Calculated properties

formula & case & method & remark & core-level Ti 2p3/2 binding energy (from the vacuum level of the adsorbate-free surface, calibrated to one measured line) [eV] \\
\hline
anatase TiO2(001) hydroxylated to 4.7 terminal OH groups/nm² & surface Ti atom (bonded to 5 O, and to Cl of the adsorbate; 1.6 Å below the adsorbate-free surface's top heavy atom; one of 2 alike) beside intact adsorbed TiCl4, θ = 0.78 nm⁻² & r2SCAN ΔSCF on r2SCAN+rVV10 geometries & its lab check passed, but had no case like this; the real surface's full reconstruction is left out; its calibration, in a metal, may not carry over; a bond of the surface opens; less sure for a transition metal in a compound & 463.36 \\